## amorphous SiO₂ surface bearing 4.1 OH groups per nm², (dimethylamino)dimethyl(octyl)silane adsorbed, A = 2.90 nm², P = 10 Pa
transition-state theory on rev-vdW-DF2//r2SCAN+rVV10 results
remark: not checked against measurements; crowded by its periodic images; one patch of a glass that a learned potential made; the slab has a lower form
log₁₀ of the equilibrium fractional surface coverage of the undissociated molecule at 250 °C, reactions excluded: -4.1